DFT results

* the gas-phase ligand exchange Ir(MeCp)(chd) + AlH3 → IrH(chd) + AlH2(MeCp), chd: 1,3-cyclohexadiene: ωB97X-D3(BJ) Ir–C bond distance (reacting bond, first reactant) 2.18 Å, Mayer bond order of the first reactant's reacting iridium–carbon bond 2.12, Ir Hirshfeld charge (first reactant) 0.15 e, Al–H bond length (reacting bond, second reactant) 1.59 Å, Mayer's bond order for the reacting aluminum-hydrogen bond in the second-listed reactant 0.95, net atomic charge of Al in the second reactant from Hirshfeld analysis 0.49 e
* product complex of the gas-phase ligand exchange IrCp(CO)2 + Al(CH3)3 → Ir(CH3)(CO)2 + Al(CH3)2Cp, S = 0: ωB97X-D3(BJ) Ir-C internuclear distance for the bond broken in going from reactants to products 2.23 Å, Mayer bond order for the iridium–carbon bond that undergoes cleavage in the reaction 0.60, Al-C internuclear distance for the bond broken in going from reactants to products 3.39 Å, Mayer bond order for the aluminum–carbon bond that undergoes cleavage in the reaction 0.04, separation of the iridium and carbon atoms between which the reaction forms a bond 2.11 Å, Ir-C Mayer bond order (bond formed by the reaction) 0.88
* gaseous IrMeCl2, name: dichloro(methyl)iridium: ωB97X-D3(BJ) Ir–C interatomic distance 2.014 Å, Ir–Cl interatomic distance (central atom to ligand) 2.194 Å, smallest angle subtended at iridium by its carbon and chlorine neighbours 96 °, maximum C-Ir-Cl angle 101 °, Cl-Ir-Cl bond angle 163 °
* gaseous Ir(CO)(NO)⁻, doublet, anion of: carbonyl(nitrosyl)iridium: ωB97X-D3(BJ) Ir–C interatomic distance 1.820 Å, Ir–N interatomic distance 1.807 Å, bond angle ∠(C–Ir–N) 138 °
* the transition state of the gas-phase ligand exchange Ir(C2H4)2Cp + AlCl3 → Ir(C2H4)2Cl + AlCpCl2, singlet path, step 1 of 2: ωB97X-D3(BJ) Ir-C internuclear distance for the bond broken in going from reactants to products 2.16 Å, Mayer bond order for the iridium–carbon bond that undergoes cleavage in the reaction 1.99, Al-Cl internuclear distance for the bond broken in going from reactants to products 2.16 Å, Mayer bond order for the aluminum–chlorine bond that undergoes cleavage in the reaction 0.94, separation of the iridium and chlorine atoms between which the reaction forms a bond 2.91 Å, Ir-Cl Mayer bond order (bond formed by the reaction) 0.21
* gas-phase silylation Ir(MeCp)(cod) + SiH4 → Ir(SiH3)(cod) + MeCpH, MeCpH: 1-methylcyclopentadiene, cod: 1,5-cyclooctadiene: ωB97X-D3(BJ) Ir–C bond distance (reacting bond, first reactant) 2.20 Å, Mayer bond order of the first reactant's reacting iridium–carbon bond 1.95, Ir Hirshfeld charge (first reactant) 0.19 e, H–Si bond length (reacting bond, second reactant) 1.48 Å, Mayer's bond order for the reacting hydrogen-silicon bond in the second-listed reactant 0.96
* transition state of the gas-phase ligand exchange IrCp(CO)2 + AlCl3 → IrCl(CO)2 + AlCpCl2, singlet pathway, elementary step 2 of 2: ωB97X-D3(BJ) Ir-C internuclear distance for the bond broken in going from reactants to products 2.70 Å, Mayer bond order for the iridium–carbon bond that undergoes cleavage in the reaction 0.33, Al-Cl internuclear distance for the bond broken in going from reactants to products 2.22 Å, Mayer bond order for the aluminum–chlorine bond that undergoes cleavage in the reaction 0.82, separation of the iridium and chlorine atoms between which the reaction forms a bond 2.42 Å, Ir-Cl Mayer bond order (bond formed by the reaction) 0.41
* gaseous Ir(CO)2⁺, singlet, cation of: dicarbonyliridium: ωB97X-D3(BJ) (remark: a ground state's spin is unsure; the ion may have a lower form) Ir–C interatomic distance (central atom to ligand) 1.836 Å, C-Ir-C bond angle 88 °